First-principles data

Ga$_3$Al$_3$N$_4$As$_2$ (Pmm2) was studied in PET-OMat-S (machine-learned potential), where its bulk modulus equals 118 GPa.